{"compound": "SrPt3P", "space_group": "I4mm", "method": "HSE06 hybrid DFT", "DOS within ~0.2 eV of EF [states/eV per atom]": 0.596}
{"compound": "ReIn", "space_group": "P6/mmm, #191", "system": "lattice fixed to that of MnIn", "method": "DFT (PBEsol)", "DOS within ~0.2 eV of EF [states/eV per atom]": 0.364}